Calculated properties

TM run on Fe1 Ru1 V2 (Pmmm, #47), periodic 3/3 multilayer finished: average DOS within approximately ±0.4 eV of the Fermi level = 1.182 states/eV per atom, spin polarization around the Fermi energy = 30.55 %, largest local spin magnetic moment μ_spin = 1.448 μB
HSE06 run on Fe1 Mo1 Ta2 (P4/mmm, #123) finished: average DOS within approximately ±0.4 eV of the Fermi level = 0.550 states/eV per atom, spin polarization around the Fermi energy = 9.63 %, largest local spin magnetic moment μ_spin = 2.348 μB
r2SCAN run on Cr6SnGe (P-6m2), 1 + 1 superlattice finished: average DOS within approximately ±0.4 eV of the Fermi level = 1.031 states/eV per atom
WC run on NiSnN2 (I-42d) finished: average DOS within approximately ±0.4 eV of the Fermi level = 0.697 states/eV per atom